LaCuSe2(001) surface [P2_1/c, No. 14]
functional: r2SCAN meta-GGA
surface energy γ: 0.5 J m-2

Hg8In(130) surface [C2/m, No. 12]
functional: r2SCAN+rVV10
surface energy γ: 0.4 J m-2

TaMo2Be2(111) surface [P4/mbm, No. 127]
functional: r2SCAN meta-GGA
surface energy γ: 3.5 J m-2

Mg3CdSe4(230) surface [Pmn2_1, No. 31]
functional: r2SCAN+rVV10
surface energy γ: 0.6 J m-2

GeSb3Se6(01-18) surface [R3, No. 146]
functional: r2SCAN+rVV10
surface energy γ: 0.2 J m-2

K2AgP(100) surface [Cmcm, No. 63]
functional: r2SCAN meta-GGA
surface energy γ: 0.3 J m-2

Zr3Rh5(111) surface [Cmcm, No. 63]
functional: r2SCAN meta-GGA
surface energy γ: 2.0 J m-2

Hf3TaRu4 [P4/mmm], (110) surface
functional: r2SCAN meta-GGA
surface energy γ: 2.3 J m-2